A 2D slab of Bi3SbTeSe5 was studied in LDA, where its alloy formation energy referenced to the corresponding Bi3SbTe6 and Bi3SbSe6 sheets equals 25.81 meV per atom.